Simulation summary

Within vdW-DF2, H2Se adsorbed on the clean Ir(111) surface (adsorbed without dissociation, 0.98/nm²) (remark: at best metastable, as a reacted form is lower in r2SCAN+rVV10) is found to have a shortest bond from adsorbate Se to surface Ir of 2.58 Å.